DFT results

According to r²SCAN, W substituting for Al at the coincidence interface of Al3Sc(111) with Ru(0001) (most stable site, one solute atom per 0.87 nm², matched at 3:13 surface cells, rotated by 16.1°, Ru strained by 2.7% and 2.7%) (remark: an idealized interface, with no sites tried inside the Ru) has a nearest Al neighbor distance of the W solute of 2.76 Å, a nearest Sc neighbor distance of the W solute of 2.84 Å, a Bader charge on the W solute atom of -1.95 e and a V_Vor(W solute) of 16.2 Å3.